Computed values

CeInSn2Br8 in P2/m by r2SCAN+U → average electron effective mass 20.00 mₑ
ZnInGa in C2/m by DFT-r2SCAN → density of electronic states at ε_F 0.32 per eV per atom
Cu2Sn in Fd-3m by DFT-r2SCAN → principal component of the electric field gradient at the copper site -6.03 ×10²¹ V/m², Cu-site field-gradient asymmetry parameter 0.00, magnitude of e²qQ/h at the Cu site 32.1 MHz, highest-frequency Cu NQR line 16.0 MHz, principal component of the electric field gradient at the tin site 0.00 ×10²¹ V/m²
NaTlReBr₆ in P3̄1c by r2SCAN+rVV10 → theoretical direct band gap 1.74 eV, theoretical E_g (with SOC) 1.44 eV
CaBiF₅ in P2₁/c by DFT-HSE06 → theoretical direct band gap 6.17 eV, theoretical E_g (with SOC) 5.45 eV, theoretical direct gap E_g,dir with spin-orbit coupling included 5.59 eV
CaBiIn2O6 in R3 by DFT-r2SCAN → in-plane (ab) hole effective mass 7.3 mₑ
CaY3Ag4 in P4/mmm by DFT-r2SCAN → elastic tensor component C11 91.1 GPa, elastic tensor component C12 45.9 GPa, elastic tensor component C13 46.0 GPa, elastic tensor component C33 90.2 GPa, elastic tensor component C44 28.2 GPa, elastic tensor component C66 31.1 GPa
K2TiSi3O9 in P63/m by DFT-r2SCAN → ratio of bulk modulus to shear modulus 1.65, speed of sound (longitudinal) 6.96 km/s, v_t 4.03 km/s, Debye-averaged speed of sound 4.47 km/s, characteristic Debye temperature Θ 563 K, κ_ph,min 1.5 W/m·K
MoAlSb in I4mm by DFT-r2SCAN → average QTAIM atomic volume of Mo 19.5 Å^3, average QTAIM atomic volume of Al 9.6 Å^3, average QTAIM atomic volume of Sb 22.1 Å^3
YCoGa₃ in Pnma by DFT-r2SCAN → average QTAIM atomic volume of Y 16.3 Å^3, average QTAIM atomic volume of Co 14.6 Å^3, average QTAIM atomic volume of Ga 18.2 Å^3
Pt₁₂Ga₃Ge in P4/mmm by DFT-r2SCAN → reflectance at 450 nm 64 %, reflectance at 550 nm 64 %, reflectance at 633 nm 62 %, reflectance at 650 nm 62 %
Ca₂MgIn in Cmcm by DFT-r2SCAN → magnitude of e²qQ/h at the Mg site 6.50 MHz, highest-frequency Mg NQR line 1.90 MHz, principal component of the electric field gradient at the indium site -3.83 ×10²¹ V/m², In-site field-gradient asymmetry parameter 0.51, magnitude of e²qQ/h at the In site 71.5 MHz, highest-frequency In NQR line 11.7 MHz